{"compound": "4H-SiC (P63mc) at a substitutional N doping level of 7.6×10²⁰/cm³ (1.56% of Si lattice sites)", "system": "neutral dopant in a periodic supercell, quasi-cubic site with 4 C neighbors, undoped r2SCAN lattice parameters, C_s site symmetry, without SOC", "method": "HSE06 on r²SCAN geometries", "remark": "not checked against measurements; another form is close in energy, and other methods may prefer it", "doping-induced shift of the lowest sublevel of the split conduction band edge (majority spin) [eV]": -0.074, "spectral weight carried by the lowest component of the split majority-spin conduction band edge [%]": 24, "energy shift upon doping of the second-lowest majority-spin level of the split conduction band minimum [eV]": 0.041, "spectral weight of the second-lowest level into which the conduction band edge splits (majority spin) [%]": 64}
{"compound": "polar orthorhombic (Pca21) ZrO2 with Ce on 6.25% of the cation sites", "system": "epitaxially strained to the (001) plane of the polar phase at -2% biaxial strain, in its own lowest-energy orientation, single Zr30Ce2O64 SQS", "method": "HSE06 on r²SCAN+rVV10 geometries", "remark": "not checked against measurements", "calculated energy band gap (counting any defect levels) [eV]": 4.02}